Compound & System & Method & Remark & ¹¹⁵In nuclear quadrupole coupling constant (C_Q) [MHz] & Asymmetry parameter of the nuclear quadrupole interaction \\
\hline
reduced-density amorphous InGaZnO$_{4}$ (ρ = 4.75 g cm⁻³) & In atom (bonded to 4 O at 2.00 to 2.08 Å), non-defective cell, melt-quench realization 1 & r2SCAN meta-GGA & such values missed their lab check, which had only other elements; a learned potential made the glass & -275 & 0.71 \\